First-principles data

According to DFT (r2SCAN), trigonal Rb2MnFeH6 (space group P-3m1) has an energy above hull of 0.0 meV/atom, a cohesive energy of 2.55 eV/atom and a density of 3.21 g/cm³.